DFT results

## Ti2Rh3Al in P-3m1
r²SCAN results
reflectance at 450 nm: 45 %
reflectance at 550 nm: 46 %
reflectance at 633 nm: 47 %
reflectance at 650 nm: 47 %

## orthorhombic Y₂GeP in Cmcm
r²SCAN results
reflectance at 450 nm: 42 %
reflectance at 550 nm: 36 %
reflectance at 633 nm: 37 %
reflectance at 650 nm: 38 %

## orthorhombic ScZr₂ in Cmcm
r²SCAN results
reflectance at 450 nm: 59 %
reflectance at 550 nm: 60 %
reflectance at 633 nm: 59 %
reflectance at 650 nm: 59 %

## monoclinic KCuPaS₄ in P2₁/m
r²SCAN results
reflectance at 450 nm: 27 %
reflectance at 550 nm: 39 %
reflectance at 633 nm: 37 %
reflectance at 650 nm: 36 %

## MgHf8 in I4/mmm
r²SCAN results
reflectance at 450 nm: 52 %
reflectance at 550 nm: 54 %
reflectance at 633 nm: 59 %
reflectance at 650 nm: 59 %

## tetragonal FeRh₄CuAl₂ in P4/mmm
r²SCAN results
reflectance at 450 nm: 54 %
reflectance at 550 nm: 56 %
reflectance at 633 nm: 56 %
reflectance at 650 nm: 56 %

## trigonal Ti₂V₃Mo₄ in P3̄m1
r²SCAN results
reflectance at 450 nm: 58 %
reflectance at 550 nm: 60 %
reflectance at 633 nm: 60 %
reflectance at 650 nm: 60 %

## tetragonal LaFeCoC₂ in I4̄m2
r²SCAN results
reflectance at 450 nm: 46 %
reflectance at 550 nm: 53 %
reflectance at 633 nm: 53 %
reflectance at 650 nm: 53 %